formula  symmetry  case  theory  remark  result
monoclinic HfO2  -  Ni replacing Hf (NiHf), charge -1, spin 1/2, about C1 symmetry, nucleus: O with 3 Hf at 2.13 to 2.30 Å and 1 Ni at 2.22 Å, 2.22 Å from the atom with the most spin  r²SCAN on HSE06 geometries  the ground state is unsure; in a test radical the isotropic part was over 25% off the all-electron value  isotropic ¹⁷O hyperfine coupling a -7.68 MHz; axial ¹⁷O hyperfine coupling b (A∥ = a + 2b) 1.63 MHz
quartz (O2Si)  P3_221, #154  vanadium replacing Si, charge -1, spin 1, about C2 symmetry, nucleus: O with 2 Si at 1.60 to 1.63 Å, 4.1 Å from the atom with the most spin, mean of 2 alike  r²SCAN on HSE06 geometries  in a test radical the isotropic part was over 25% off the all-electron value  isotropic ¹⁷O hyperfine coupling a -0.74 MHz; axial ¹⁷O hyperfine coupling b (A∥ = a + 2b) -0.19 MHz
sapphire (Al2O3)  -  Zn replacing Al (ZnAl), charge 0, spin 1/2, about C1 symmetry, nucleus: O with 3 Al at 1.83 to 1.92 Å and 1 Zn at 1.94 Å, 2.71 Å from the atom with the most spin  DD-PBE0 on HSE06 geometries  -  isotropic ¹⁷O hyperfine coupling a -10.5 MHz; axial ¹⁷O hyperfine coupling b (A∥ = a + 2b) -11.4 MHz; quadrupole coupling eQVzz/h of ¹⁷O 2.72 MHz; net spin on the atom (in its Voronoi cell) 0.063 electrons